Computed values

| crystal | symmetry | functional | remark | energy of mixing from NaCl and NaH in the Fm-3m structure [meV/atom] |
|---|---|---|---|---|
| Na2HCl | P4/mmm | DFT (PBEsol) | doubtful: the cell and its end members may not have kept one structure | 67.36 |